First-principles data

Al2SnO5 (#63)
functional: MACE-MPA-0 (machine-learned potential)
frequency of the lowest Γ-point optical mode (negative values denote imaginary frequencies): 120.8 cm⁻¹

SnSi4C5 (#156), uniaxial ε_[11-20] = +4.5%, ε⊥ = 0
functional: HSE06@PBE
calculated band gap: 1.65 eV

SnSiGe2 (#156), (0001)-plane biaxial strain: +3%
functional: LDA
frequency of the lowest Γ-point optical mode (negative values denote imaginary frequencies): 47.71 cm⁻¹

ZrTi2 (P6/mmm), +1% biaxial strain in the (0001) plane
functional: PBEsol
lattice parameter a: 4.701 Å
lattice constant c: 2.953 Å
mass per unit volume: 5.494 g/cm3
nearest-neighbor distance averaged over all atoms: 2.794 Å
min. Ti–1NN distance: 2.714 Å
first-shell Ti bond distance (max.): 3.090 Å

ScVSi2 (#26), +1.5% [001] uniaxial strain
functional: r2SCAN
calculated band gap: 0.00 eV

MgScGaO4 (#160), biaxially strained by +1.6% in the (0001) plane, cell otherwise fixed
functional: PBEsol
direction-averaged hole mass mh (harmonic mean): 1.462 m0
strain-induced change in total energy: 6.569 meV per atom
direction-averaged in-plane stress σip (positive for tension): 5.917 GPa

ZnSnP2 (#115)
functional: PBE
cell volume per atom: 23.2 Å³ per atom

Zr3GeO8 (#38)
functional: SCAN
electron effective mass: 0.76 m0